DFT results

Task: estimate the PBE0-D3(BJ)//ωB97X-D3(BJ) result for the reactant complex (RC) for the ligand-exchange reaction IrF₆ + BH₃ → IrHF₅ + BH₂F in the gas phase (S = 3/2) (remark: not checked against measurements; strong spin-orbit coupling is left out).
Answer: relative enthalpy ΔH at 298 K (isolated reactants taken as zero) -81.8 kJ mol⁻¹

Q: What does PW6B95-D3(BJ)//ωB97X-D3(BJ) give for the reactant complex (RC) of WCl₅(g) + cyclo[OSiH₂OSiH₂](g) → W(OSiH₂OSiH₂Cl)Cl₄(g) (doublet; second reactant: a molecular model of a siloxane ring of two Si; surface modeled: silica) (remark: not checked against measurements; strong spin-orbit coupling is left out)?
A: The relative enthalpy ΔH at 298 K (isolated reactants taken as zero) is -97.2 kJ mol⁻¹.

Q: What does ωB97M-V//ωB97X-D3(BJ) give for the post-reactive complex for SiCl(CH₃)₃ + AlH₃ → SiH(CH₃)₃ + AlH₂Cl (ligand exchange, gas phase) (multiplicity = 1) (remark: not checked against measurements)?
A: The relative enthalpy ΔH at 298 K (isolated reactants taken as zero) is -90.1 kJ mol⁻¹.

Task: estimate the PBE0-D3(BJ)//ωB97X-D3(BJ) result for the product complex of the gas-phase ligand exchange SiCl4 + Al(CH3)3 → SiCl3CH3 + Al(CH3)2Cl (singlet) (remark: not checked against measurements).
Answer: relative enthalpy ΔH at 298 K (isolated reactants taken as zero) -135.9 kJ mol⁻¹

Task: estimate the r2SCAN-D4//ωB97X-D3(BJ) result for the reactant complex of the gas-phase abstraction CuCl + SiCl3 → Cu + SiCl4 (calculated as a doublet) (remark: not checked against measurements).
Answer: relative enthalpy ΔH at 298 K (isolated reactants taken as zero) -161.1 kJ mol⁻¹

Task: estimate the r2SCAN-D4//ωB97X-D3(BJ) result for the reactant complex of the gas-phase ligand exchange Ti(N(CH3)2)2Cl2 + AlH3 → TiH(N(CH3)2)Cl2 + AlH2(N(CH3)2) (multiplicity = 1) (remark: not checked against measurements).
Answer: relative enthalpy ΔH at 298 K (isolated reactants taken as zero) -95.8 kJ mol⁻¹

Task: estimate the PBE0-D3(BJ)//ωB97X-D3(BJ) result for the product complex of the gas-phase ligand exchange Ru(CH3)Cp(CO)2 + BH3 → RuHCp(CO)2 + BH2CH3 (singlet) (remark: not checked against measurements).
Answer: relative enthalpy ΔH at 298 K (isolated reactants taken as zero) -121.1 kJ mol⁻¹

Q: What does ωB97M-V//ωB97X-D3(BJ) give for the reactant complex of the gas-phase reaction Si(CH3)3(N(CH3)2) + cyclo[OSiH2OSiH2OSiH2] → Si(CH3)3(OSiH2OSiH2OSiH2N(CH3)2) (singlet; second reactant: a molecular model of a siloxane ring of three Si; surface modeled: silica) (remark: not checked against measurements)?
A: The relative enthalpy ΔH at 298 K (isolated reactants taken as zero) is -24.7 kJ mol⁻¹.

Q: What does PBE0-D3(BJ)//ωB97X-D3(BJ) give for the reactant complex of the gas-phase reaction MoCl5 + SiH3OSiOSiH3 → Mo(SiCl(OSiH3)2)Cl4 (doublet; second reactant: a molecular model of a twofold Si, which is a silylene; surface modeled: silica) (remark: not checked against measurements)?
A: The relative enthalpy ΔH at 298 K (isolated reactants taken as zero) is -65.0 kJ mol⁻¹.

Q: What does PW6B95-D3(BJ)//ωB97X-D3(BJ) give for the reactant complex of the gas-phase ligand exchange Pt(CH3)2(cod) + BH3 → PtH(CH3)(cod) + BH2CH3 (singlet; cod: 1,5-cyclooctadiene) (remark: not checked against measurements)?
A: The relative enthalpy ΔH at 298 K (isolated reactants taken as zero) is -43.8 kJ mol⁻¹.

Task: estimate the PW6B95-D3(BJ)//ωB97X-D3(BJ) result for the reactant complex of the gas-phase abstraction Al(N(CH3)2)3 + OH → Al(CH3NCH2)(N(CH3)2)2 + H2O (calculated as a doublet) (remark: not checked against measurements).
Answer: relative enthalpy ΔH at 298 K (isolated reactants taken as zero) -298.5 kJ mol⁻¹

Task: estimate the ωB97M-V//ωB97X-D3(BJ) result for the reactant complex (RC) for Al(CH₃)₃ + SiCl(OSiH₃)₃ → Al(CH₃)₂Cl + Si(CH₃)(OSiH₃)₃ in the gas phase (singlet; second reactant: a molecular model of a chloride; surface modeled: silica) (remark: not checked against measurements).
Answer: relative enthalpy ΔH at 298 K (isolated reactants taken as zero) -54.1 kJ mol⁻¹

Task: estimate the PW6B95-D3(BJ)//ωB97X-D3(BJ) result for the reactant complex of the gas-phase reaction Si(CH3)3(N(CH3)2) + Si(OH)(OSiH3)3 → Si(OH)(CH3)3 + Si(OSiH3)3(N(CH3)2) (singlet; second reactant: a molecular model of a lone silanol; surface modeled: silica) (remark: not checked against measurements).
Answer: relative enthalpy ΔH at 298 K (isolated reactants taken as zero) -49.7 kJ mol⁻¹

Q: What does r2SCAN-D4//ωB97X-D3(BJ) give for the intermediate complex on the reactant side of the transition state for the gas-phase insertion Si₂H₆ + SiH₂ → Si₃H₈ (multiplicity = 1) (remark: not checked against measurements)?
A: The relative enthalpy ΔH at 298 K (isolated reactants taken as zero) is -80.8 kJ mol⁻¹.

Q: What does ωB97M-V//ωB97X-D3(BJ) give for the product complex of the gas-phase reaction Si(CH3)3(N(CH3)2) + Si(OH)3(Si(OH)3) → Si(CH3)3(Si(OH)3) + Si(OH)3(N(CH3)2) (singlet; second reactant: a molecular model of an oxygen vacancy, which is an Si-Si bond; surface modeled: silica) (remark: not checked against measurements)?
A: The relative enthalpy ΔH at 298 K (isolated reactants taken as zero) is -72.3 kJ mol⁻¹.

Q: What does PBE0-D3(BJ)//ωB97X-D3(BJ) give for the encounter complex of Ru(CO)₄ and HI en route to the oxidative-addition product RuHI(CO)₄ in the gas phase (multiplicity = 1) (remark: not checked against measurements)?
A: The relative enthalpy ΔH at 298 K (isolated reactants taken as zero) is -54.1 kJ mol⁻¹.

Q: What does ωB97M-V//ωB97X-D3(BJ) give for the gas-phase ZrF₄ + SiH₄ silylation product complex before separation into Zr(SiH₃)F₃ and HF (multiplicity = 1) (remark: not checked against measurements)?
A: The relative enthalpy ΔH at 298 K (isolated reactants taken as zero) is 186.5 kJ mol⁻¹.

Task: estimate the PBE0-D3(BJ)//ωB97X-D3(BJ) result for the reactant complex (RC) for the ligand-exchange reaction ScCl₃ + AlH(CH₃)₂ → ScHCl₂ + Al(CH₃)₂Cl in the gas phase (multiplicity = 1) (remark: not checked against measurements).
Answer: relative enthalpy ΔH at 298 K (isolated reactants taken as zero) -143.6 kJ mol⁻¹

Q: What does PBE0-D3(BJ)//ωB97X-D3(BJ) give for the pre-reaction complex for the gas-phase abstraction reaction Al(CH₃)₂Cl + H → Al(CH₂)(CH₃)Cl + H₂ (calculated as a doublet) (remark: not checked against measurements)?
A: The relative enthalpy ΔH at 298 K (isolated reactants taken as zero) is -33.8 kJ mol⁻¹.

Q: What does ωB97M-V//ωB97X-D3(BJ) give for the reactant complex (RC) for MoCl₅ + SiH(NH₂)₃ → MoHCl₄ + SiCl(NH₂)₃ in the gas phase (doublet; second reactant: a molecular model of a hydride on nitride; surface modeled: silicon nitride) (remark: not checked against measurements)?
A: The relative enthalpy ΔH at 298 K (isolated reactants taken as zero) is -105.2 kJ mol⁻¹.

Q: What does r2SCAN-D4//ωB97X-D3(BJ) give for the reactant complex of the gas-phase ligand exchange Cu(iPr-amd) + SiH2Cl2 → CuCl + SiH2ClN(C(CH3)(NCH(CH3)2))(CH(CH3)2) (singlet; iPr-amd: N,N'-diisopropylacetamidinate) (remark: not checked against measurements)?
A: The relative enthalpy ΔH at 298 K (isolated reactants taken as zero) is -131.0 kJ mol⁻¹.

Q: What does ωB97M-V//ωB97X-D3(BJ) give for the reactant complex of the gas-phase abstraction Rh(C2H4)2(acac) + H → Rh(CH3C(O)CHC(CH2)O)(C2H4)2 + H2 (doublet; acac: acetylacetonate) (remark: not checked against measurements)?
A: The relative enthalpy ΔH at 298 K (isolated reactants taken as zero) is -107.8 kJ mol⁻¹.

Q: What does PW6B95-D3(BJ)//ωB97X-D3(BJ) give for an intermediate in the gas-phase formation of TiCl₃I and AlClI₂ from TiCl₄ and AlI₃ via ligand exchange (singlet state, old and new bonds both present) (remark: not checked against measurements)?
A: The relative enthalpy ΔH at 298 K (isolated reactants taken as zero) is -52.3 kJ mol⁻¹.

Q: What does ωB97M-V//ωB97X-D3(BJ) give for the MoO₂Br₂···SiH₃OH reactant complex on the gas-phase reaction path to MoO(OSiH₃)(OH)Br₂ (singlet; second reactant: a molecular model of a lone silanol, in its smallest model; surface modeled: silica) (remark: not checked against measurements)?
A: The relative enthalpy ΔH at 298 K (isolated reactants taken as zero) is -35.0 kJ mol⁻¹.